Computed values

[r2SCAN meta-GGA] BaBeSbH (P3m1): density = 5.204 g/cm³, mean distance to the nearest neighbour = 2.026 Å, lattice constant a = 4.372 Å, lattice constant c = 5.188 Å, mean distance from the Ba site to its 3 nearest neighbours = 2.614 Å